First-principles data

Within r2SCAN, an O atom (bonded to 2 Ga and 1 Zn; 2.96 Å from the defect) at interstitial H (charge -1; as H on metal; nearest metals Zn at 1.7 Å, Ga at 1.7 Å, Zn at 2.7 Å, Ga at 3.2 Å and Ga at 3.2 Å) in amorphous InGaZnO4 (remark: such values missed their lab check; a learned potential made the glass; usually not the lowest form at this charge) is found to have an oxygen-17 quadrupolar coupling C_Q of 5.98 MHz and an electric-field-gradient (EFG) asymmetry η of 0.31.